We ran PET-OMat-S (machine-learned potential) on Ni2SiSe4 (Fd-3m, #227) and found that its Voigt–Reuss–Hill shear modulus is 24.44 GPa, its Young's modulus (Voigt–Reuss–Hill average) is 66.38 GPa, its C11 is 96.77 GPa, its C12 is 68.30 GPa, its C44 is 35.11 GPa and its isotropic Poisson ratio (VRH) is 0.358. When RuGaF6 (R-3) is calculated with hybrid DFT (HSE06), the Voigt–Reuss–Hill shear modulus is 37.99 GPa, the Young's modulus (Voigt–Reuss–Hill average) is 86.00 GPa, the C11 is 79.54 GPa, the C12 is -9.88 GPa, the C13 is 35.72 GPa and the C33 is 105.0 GPa.